Task: estimate the HSE06 on r²SCAN geometries result for interstitial Pt in a-SiN:H with 20 at.% H (EF at midgap) (remark: not checked against measurements; the glass is a bond-switching model).
Answer: energetically favoured charge state 0.00 e

Q: What does PBEsol on r²SCAN geometries give for an added iridium atom in densified amorphous SiO₂ (EF at midgap) (remark: not checked against measurements; the glass is a bond-switching model)?
A: The energetically favoured charge state is 0.00 e.

Task: estimate the PBEsol on r²SCAN geometries result for a-SiO₂ with one OH per six Si and one extra Rh atom (EF at midgap) (remark: not checked against measurements; the glass is a bond-switching model).
Answer: energetically favoured charge state 0.00 e

Task: estimate the HSE06 on r²SCAN geometries result for Fe_B at the B core of the 30° Shockley partial dislocation in boron monoarsenide [F4̄3m] (Burgers vector 1/6⟨112⟩, line along ⟨110⟩, glide plane (111), core structure: glide set, with its core atoms paired along the line, one defect per 13.5 Å of line) (remark: not checked against measurements).
Answer: stable q (core site, EF − EV = Eg/2) 0.00 e, stable q (bulk site, EF − EV = Eg/2) -1 e, Fermi level above the bulk VBM at which the defect at the core changes between charge states +1 and 0 0.18 eV and ε(0/-1) − E_VBM in the bulk 0.58 eV

Task: estimate the HSE06 on r²SCAN geometries result for an Ru atom dissolved interstitially in amorphous GeSe (EF at midgap) (remark: not checked against measurements; a learned potential made the glass).
Answer: energetically favoured charge state 0.00 e

Q: What does PBEsol on r²SCAN geometries give for one excess Zn atom in hydrogenated a-Si with 10% H (EF at midgap) (remark: not checked against measurements; a learned potential made the glass; no lower charge was tried)?
A: The energetically favoured charge state is 0.00 e.

Q: What does HSE06 on r²SCAN geometries give for carbon on the nitrogen sublattice at a threading mixed dislocation with b = 1/3⟨11-23⟩ in aluminium nitride [P6₃mc] (1/3⟨11-23⟩(11̄00) slip system, dislocation line along [0001], lowest-energy core configuration found, 1 defect per 10.0 Å of dislocation length) (remark: not checked against measurements)?
A: The stable q (core site, EF − EV = Eg/2) is -1 e, the stable q (bulk site, EF − EV = Eg/2) is -1 e, the Fermi level above the bulk VBM at which the defect at the core changes between charge states +1 and 0 is 2.38 eV, the Fermi level above the bulk VBM at which the defect at the core changes between charge states 0 and -1 is 2.52 eV, the ε(+1/0) − E_VBM in the bulk is 0.68 eV and the ε(0/-1) − E_VBM in the bulk is 1.67 eV.

Q: What does r²SCAN+rVV10 on r²SCAN geometries give for an Sr atom dissolved interstitially in amorphous AlN (EF at midgap) (remark: not checked against measurements; a learned potential made the glass)?
A: The energetically favoured charge state is 2 e.

Q: What does PBEsol on r²SCAN geometries give for an La atom dissolved interstitially in amorphous ZrSiO₄ (EF at midgap) (remark: not checked against measurements; a learned potential made the glass)?
A: The energetically favoured charge state is 3 e.

Q: What does r2SCAN meta-GGA give for an Co atom dissolved interstitially in amorphous AlN (EF at midgap) (remark: not checked against measurements; a learned potential made the glass)?
A: The energetically favoured charge state is 1 e.

Task: estimate the DD-PBE0 on r²SCAN geometries result for an Pt atom dissolved interstitially in amorphous Si₃N₄ (EF at midgap) (remark: not checked against measurements; a learned potential made the glass; the guest binds to a flaw of the glass in some cells).
Answer: energetically favoured charge state 0.00 e

Task: estimate the PBEsol on r²SCAN geometries result for an Ir atom dissolved interstitially in amorphous SrTiO₃ (EF at midgap) (remark: not checked against measurements; a learned potential made the glass).
Answer: energetically favoured charge state 1 e

Task: estimate the DD-PBE0 on r²SCAN geometries result for interstitial Au in a-SiN:H with 20 at.% H (EF at midgap) (remark: not checked against measurements; the glass is a bond-switching model; no lower charge was tried; the guest binds to a flaw of the glass in some cells).
Answer: energetically favoured charge state 1 e

Q: What does PBEsol on r²SCAN geometries give for an extra In atom in amorphous La2Si2O7 (Fermi level at mid-gap) (remark: not checked against measurements; a learned potential made the glass)?
A: The energetically favoured charge state is 1 e.

Q: What does HSE06 on r²SCAN geometries give for an Ga atom dissolved interstitially in amorphous Y₂O₃ (EF at midgap) (remark: not checked against measurements; a learned potential made the glass)?
A: The energetically favoured charge state is 3 e.

Q: What does r2SCAN meta-GGA give for an extra Ir atom in amorphous Ta2O5 (Fermi level at mid-gap) (remark: not checked against measurements; a learned potential made the glass)?
A: The energetically favoured charge state is 3 e.

Task: estimate the r²SCAN+rVV10 on r²SCAN geometries result for an extra Ba atom in porous organosilicate glass (SiCOH) with two methyl groups to three Si (Fermi level at mid-gap) (remark: not checked against measurements; the glass is a bond-switching model).
Answer: energetically favoured charge state 2 e

Task: estimate the HSE06 on r²SCAN geometries result for an Au atom dissolved interstitially in amorphous HfO₂ (EF at midgap) (remark: not checked against measurements; a learned potential made the glass).
Answer: energetically favoured charge state 1 e

Q: What does PBEsol on r²SCAN geometries give for an interstitial Ag in p-OSG (SiCOH), CH3/Si = 2/3 (EF at midgap) (remark: not checked against measurements; the glass is a bond-switching model)?
A: The energetically favoured charge state is 1 e.

Q: What does DD-PBE0 on r²SCAN geometries give for an Ag atom dissolved interstitially in amorphous Si₂N₂O (EF at midgap) (remark: not checked against measurements; a learned potential made the glass; the guest binds to a flaw of the glass in some cells)?
A: The energetically favoured charge state is 1 e.

Q: What does HSE06 on r²SCAN geometries give for interstitial Ru at the full screw dislocation core in elemental silicon [Fd3̄m] (Burgers vector 1/2⟨110⟩, line along ⟨110⟩, core structure: glide set, reconstructed with a double period, one defect per 15.4 Å of line) (remark: not checked against measurements)?
A: The stable q (core site, EF − EV = Eg/2) is 0.00 e, the stable q (bulk site, EF − EV = Eg/2) is 0.00 e, the ε(+1/0) − E_VBM in the bulk is 0.12 eV and the ε(0/-1) − E_VBM in the bulk is 1.14 eV.

Task: estimate the r²SCAN+rVV10 on r²SCAN geometries result for an Au atom dissolved interstitially in amorphous Al₂O₃ (EF at midgap) (remark: not checked against measurements; a learned potential made the glass).
Answer: energetically favoured charge state 1 e

Task: estimate the HSE06 on r²SCAN geometries result for interstitial boron at the 90° Shockley partial with an carbon core in carborundum [F4̄3m] (Burgers vector 1/6⟨112⟩, line along ⟨110⟩, glide plane (111), core structure: glide set, with the double-period reconstruction, one defect per 12.3 Å of line) (remark: not checked against measurements).
Answer: stable q (core site, EF − EV = Eg/2) 1 e, stable q (bulk site, EF − EV = Eg/2) 3 e, Fermi level above the bulk VBM at which the defect at the core changes between charge states +1 and -1 1.64 eV, ε(+3/+2) − E_VBM in the bulk 1.39 eV and ε(+2/+1) − E_VBM in the bulk 1.58 eV

Q: What does PBEsol on r²SCAN geometries give for an Mo atom dissolved interstitially in amorphous Ge₂As₃Se₅ (EF at midgap) (remark: not checked against measurements; a learned potential made the glass; no lower charge was tried; the guest binds to a flaw of the glass in some cells; this method may prefer other sites)?
A: The energetically favoured charge state is 0.00 e.